Calculated properties

## intermetallic CaIrNi (C2/m), v_Ca× center, 36-atom cell, from the pure elements
PET-MAD-S 1.6 (machine-learned potential) results
defect formation energy: 2.80 eV

## La2ScZrAs4 (P2/m), neutral La-on-Sc antisite, 32-atom cell, from the pure elements
r2SCAN results
defect formation energy: 0.06 eV

## cesium strontium trifluoride (P4/mbm), Csᵢ× center, 30-atom cell, from the pure elements
HSE06 results
remark: doubtful: it includes the strain energy of another functional's geometry
defect formation energy: 4.86 eV

## Ba₅GaSi₂ (barium gallium silicide) (I4/mcm), v_Ba× center (13-fold site), 32-atom cell, from the pure elements
PBEsol results
defect formation energy: 1.43 eV